Calculations on ScFeGe2 [Pbam] with r2SCAN meta-GGA yield a volume of 15.7 Å³ per atom.
With r2SCAN+U, we obtain for Li3Cr3TiO8 [R-3m] a shortest Ti–O distance of 1.95 angstrom, a shortest Cr–O distance of 2.00 angstrom and a shortest Li–O distance of 2.15 angstrom.
Calculations on ordered Cs0.5Li0.5Te [I-42d] with r2SCAN+rVV10 yield a mean net atomic charge of Cs from Bader analysis of 0.78 e, a mean net atomic charge of Li from Bader analysis of 0.87 e and a mean net atomic charge of Te from Bader analysis of -0.83 e.
Calculations on Na2Tl3PuO6 [C2/m] with r2SCAN+U yield an energy above the convex hull of 108 meV/atom and a ρ_calc of 8.36 g cm⁻³.